Computed values

SrIr2Zn3 (Cmcm)
functional: r²SCAN
size of the Ir NMR quadrupolar coupling CQ: 746 MHz
highest nuclear quadrupole resonance frequency of iridium: 378 MHz

Ba5Pt2O9 (P321), K on Ba's site, site 2d at 1/3 2/3 0.25, in the growth that favours it most
functional: r²SCAN with HSE06 band edges
remark: further charges may be stable
defect formation energy at the valence band maximum (q = 0): -0.01 eV
defect formation energy at the valence band maximum (q = -1): 0.85 eV

SrSe2 (Pnma)
functional: r²SCAN+rVV10 shifted to the HSE06 gap
linear absorption coefficient (direct transitions, 589 nm): 41 per μm

Ba2MoO4 (Immm)
functional: r²SCAN
Weiss temperature θW: 27 K

TeSe2 (P2_1), 300 K
functional: r²SCAN+rVV10
frequency below which phonons contribute 50% of κL: 33 cm^-1
frequency below which phonons contribute 90% of κL: 80 cm^-1

LuCoIr2B2 (Cmmm), 193Ir Mössbauer spectrum
functional: r²SCAN
ΔEQ(Ir): 3.42 mm/s
electric field gradient Vzz at Ir: 21.3 ×10²¹ V/m²
iridium electric field gradient (EFG) asymmetry parameter: 0.51

HfAuGa2 (P4/mmm)
functional: r²SCAN
size of the Au NMR quadrupolar coupling CQ: 243 MHz
highest nuclear quadrupole resonance frequency of gold: 122 MHz

Ba6MgGa (I4/mmm)
functional: r²SCAN
interstitial electron count per f.u.: 0.16